Computed values

amorphous Ta83Al10Hf7 oxide | r2SCAN with HSE06's shift (remark: a learned potential made the glass) | theoretical Tauc gap energy E$_T$ 4.65 eV | refractive index at a wavelength of 633 nm 2.079
amorphous As37Ge29Se28S6 | r2SCAN with HSE06's shift (remark: a learned potential made the glass; this method failed a lab check: Tauc gap, between like materials) | theoretical Tauc gap energy E$_T$ 0.935 eV
amorphous lanthanum titanium yttrium oxide (Ti/(La+Ti+Y) = 0.34, Y/(La+Ti+Y) = 0.09) | r2SCAN with HSE06's shift (remark: a learned potential made the glass) | theoretical Tauc gap energy E$_T$ 4.66 eV | refractive index at a wavelength of 633 nm 2.121
amorphous aluminum lutetium oxide (Al$_{0.67}$Lu$_{0.33}$O$_{1.5}$) | r2SCAN (remark: a learned potential made the glass) | ε$_s$ 10.9
amorphous titanium niobium oxide (Ti$_{0.81}$Nb$_{0.19}$O$_{2.095}$) | r2SCAN (remark: a learned potential made the glass) | ε$_s$ 29.0
a-Al-Y-O (cation ratio Al:Y = 84:16) | r2SCAN (remark: a learned potential made the glass) | ε$_s$ 9.91
a-S-Ge-Se (22 at.% Ge and 13 at.% Se, balance S) | r2SCAN with HSE06's shift (remark: a learned potential made the glass; this method failed a lab check: Tauc gap, between like materials) | theoretical Tauc gap energy E$_T$ 2.33 eV
amorphous Al59Ti25La11Sr5 oxide | r2SCAN (remark: a learned potential made the glass) | ε$_s$ 12.7
amorphous Al39Ta36Ti25 oxide | r2SCAN (remark: a learned potential made the glass) | ε$_s$ 15.0
a-Se-As-S (8 at.% As and 5 at.% S, balance Se) | r2SCAN with HSE06's shift (remark: a learned potential made the glass; this method failed a lab check: Tauc gap, between like materials) | theoretical Tauc gap energy E$_T$ 1.55 eV
amorphous titanium lanthanum niobium oxide (La/(Ti+La+Nb) = 0.2, Nb/(Ti+La+Nb) = 0.14) | r2SCAN (remark: a learned potential made the glass) | ε$_s$ 27.1
amorphous silicon strontium calcium oxide (Si$_{0.8}$Sr$_{0.12}$Ca$_{0.08}$O$_{1.8}$) | r2SCAN (remark: a learned potential made the glass) | ε$_s$ 5.93
a-Ge-Se-Te (38 at.% Se and 16 at.% Te, balance Ge) | r2SCAN+rVV10 (remark: a learned potential made the glass) | gravimetric density 4.992 g/cc | E 27.4 GPa | average coordination number 2.91 | average bond length d$_{avg}$ 2.540 Å | formation energy -0.0777 eV atom⁻¹
amorphous hafnium lanthanum aluminum yttrium oxide (La/(Hf+La+Al+Y) = 0.26, Al/(Hf+La+Al+Y) = 0.24, Y/(Hf+La+Al+Y) = 0.17) | r2SCAN (remark: a learned potential made the glass) | ε$_s$ 17.9
amorphous hafnium aluminum oxide (Al/(Hf+Al) = 0.28) | r2SCAN with HSE06's shift (remark: a learned potential made the glass) | theoretical Tauc gap energy E$_T$ 5.61 eV | refractive index at a wavelength of 633 nm 2.010
amorphous silicon zinc calcium phosphorus oxide (Zn/(Si+Zn+Ca+P) = 0.22, Ca/(Si+Zn+Ca+P) = 0.16, P/(Si+Zn+Ca+P) = 0.1) | r2SCAN with HSE06's shift (remark: a learned potential made the glass) | theoretical Tauc gap energy E$_T$ 5.50 eV | refractive index at a wavelength of 633 nm 1.589
a-SiMgON (29.6 at.% Si, 11.5 at.% Mg, 35.3 at.% O and 23.6 at.% N) | r2SCAN (remark: a learned potential made the glass) | ε$_s$ 7.74
amorphous hafnium lanthanum zirconium oxide (La/(Hf+La+Zr) = 0.27, Zr/(Hf+La+Zr) = 0.2) | r2SCAN (remark: a learned potential made the glass) | ε$_s$ 21.4
amorphous Si77Al23 oxynitride with 51% N | r2SCAN with HSE06's shift (remark: a learned potential made the glass) | theoretical Tauc gap energy E$_T$ 5.05 eV | refractive index at a wavelength of 633 nm 1.820
a-ITZO (Zn:In:Sn = 79:13:8) | r2SCAN+rVV10 (remark: a learned potential made the glass) | gravimetric density 5.921 g/cc | E 101 GPa | average cation CN 4.49 | average bond length d$_{avg}$ 2.022 Å | formation energy -1.60 eV atom⁻¹
a-Te-Ge-As (27 at.% Ge and 5 at.% As, balance Te) | r2SCAN+rVV10 (remark: a learned potential made the glass) | gravimetric density 5.397 g/cc | E 20.7 GPa | average coordination number 2.64 | average bond length d$_{avg}$ 2.674 Å | formation energy 0.0676 eV atom⁻¹
amorphous Ge42As22S27Te9 | r2SCAN with HSE06's shift (remark: a learned potential made the glass; this method failed a lab check: Tauc gap, between like materials) | theoretical Tauc gap energy E$_T$ 0.857 eV
a-Te-Se-As-Sb (32 at.% Se, 22 at.% As and 12 at.% Sb, balance Te) | r2SCAN with HSE06's shift (remark: a learned potential made the glass) | refractive index at a wavelength of 1550 nm 3.555
amorphous In70Sn19Mg11 oxide | r2SCAN (remark: a learned potential made the glass) | ε$_s$ 15.3
amorphous Ga36In33Sn31 oxide | r2SCAN with HSE06's shift (remark: a learned potential made the glass) | refractive index at a wavelength of 633 nm 2.031
amorphous tin gallium germanium oxide (Ga/(Sn+Ga+Ge) = 0.29, Ge/(Sn+Ga+Ge) = 0.07) | r2SCAN (remark: a learned potential made the glass) | ε$_s$ 13.5
amorphous gallium indium zinc tin oxide (In/(Ga+In+Zn+Sn) = 0.26, Zn/(Ga+In+Zn+Sn) = 0.25, Sn/(Ga+In+Zn+Sn) = 0.19) | r2SCAN+rVV10 (remark: a learned potential made the glass) | gravimetric density 6.050 g/cc | E 112 GPa | average cation CN 5.05 | average bond length d$_{avg}$ 2.030 Å | formation energy -1.80 eV atom⁻¹
amorphous hafnium silicon titanium aluminum oxide (Si/(Hf+Si+Ti+Al) = 0.25, Ti/(Hf+Si+Ti+Al) = 0.19, Al/(Hf+Si+Ti+Al) = 0.05) | r2SCAN (remark: a learned potential made the glass) | ε$_s$ 14.0
amorphous indium tin zinc silicon oxide (Sn/(In+Sn+Zn+Si) = 0.24, Zn/(In+Sn+Zn+Si) = 0.14, Si/(In+Sn+Zn+Si) = 0.08) | r2SCAN (remark: a learned potential made the glass) | ε$_s$ 15.3
a-Se-S-Si (32 at.% S and 15 at.% Si, balance Se) | r2SCAN+rVV10 (remark: a learned potential made the glass) | gravimetric density 3.165 g/cc | E 10.8 GPa | average coordination number 2.30 | average bond length d$_{avg}$ 2.240 Å | formation energy -0.190 eV atom⁻¹
amorphous hafnium titanium zirconium aluminum oxide (Ti/(Hf+Ti+Zr+Al) = 0.24, Zr/(Hf+Ti+Zr+Al) = 0.23, Al/(Hf+Ti+Zr+Al) = 0.08) | r2SCAN (remark: a learned potential made the glass) | ε$_s$ 20.8
a-Si-Se-Ge-Ag (37 at.% Se, 21 at.% Ge and 5 at.% Ag, balance Si) | r2SCAN+rVV10 (remark: a learned potential made the glass) | gravimetric density 4.187 g/cc | E 52.0 GPa | average coordination number 3.46 | average bond length d$_{avg}$ 2.434 Å | formation energy -0.0478 eV atom⁻¹